Computed values

Si(100)-(2×1):H with one H bonded to each Si of every dimer, band of the symmetric Si-O stretch of O bonded to C and Si (mixed with the Si-C stretch of CH2 bonded to C and Si; one mode per cell) at the reacting site after the step Si-H* + Si(nPr)(OMe)3 → Si-Si(nPr)(OMe)2* + MeOH, slab model with a cell area of 1.2 nm²; DFT (PBEsol) (remark: not checked against measurements; the product may have lower forms); IR intensity per cell with the field normal to the surface 0.2 km/mol
hydroxylated α-cristobalite SiO2(101) (single silanols, 4.9 OH/nm²), band of the bend of OH bonded to Si (mixed with the Si-O stretch of OH bonded to Si; motion of the slab's own bonds; the higher in wavenumber of 2 such; 4 modes per cell) at the reacting site before the step O-H* + SiPh(OMe)3 → O-SiPh(OMe)2* + MeOH, slab model with a cell area of 1.6 nm²; DFT (PBEsol) (remark: not checked against measurements); IR intensity per cell with the field normal to the surface 82 km/mol
(0001)-oriented β-Si3N4 with 6.0 NH2 and 6.0 NH surface species per nm², band of the rock of NH2 bonded to Si (mixed with the rock of CH3 bonded to Si; one mode per cell) at the reacting site after the step N-H* + SiMe3Cl → N-SiMe3* + HCl, slab model with a cell area of 1.5 nm²; rev-vdW-DF2 (remark: not checked against measurements; the product may have lower forms); IR intensity per cell with the field normal to the surface 5.4 km/mol
H-covered Ge(001)-2×1, with its top layer of Si, band of the scissor of SiH2 bonded to two Ge (2 modes per cell) at the reacting site before the step H* + H* → H2(g) (with both atoms from the first of two neighbouring top atoms that aren't dimerised (SiH-H and SiH-H); each site atom also has an outer H), slab model with a cell area of 2.6 nm²; r²SCAN+rVV10 (remark: not checked against measurements; this method's intensities are noisy on Si and Ge, and weak ones by twofold or more); IR intensity per cell with the field normal to the surface 41 km/mol
amorphous HfO2 with 6.7 OH per nm², band of the O-H stretch of OH bonded to two Hf (the 2nd highest in wavenumber of 3 such; 2 modes per cell), 1.2 nm² cell; r²SCAN+rVV10 (remark: not checked against measurements; one small patch, and a learned potential made the glass); IR intensity per cell with the field normal to the surface 63 km/mol
surface-hydroxylated α-Al2O3(0001) with bridge-bonded OH at an areal density of 15.3 nm⁻², band of the bend of CH bonded to two C and Hf (mixed with the C-C stretch of CH bonded to two C; the 3rd highest in wavenumber of 8 such; one mode per cell) at the reacting site after the step O-H* + Hf(MeCp)2Me(OMe) → O-Hf(MeCp)2(OMe)* + CH4, slab model with a cell area of 1.4 nm²; DFT (PBEsol) (remark: not checked against measurements; the product may have lower forms); IR intensity per cell with the field normal to the surface 0.8 km/mol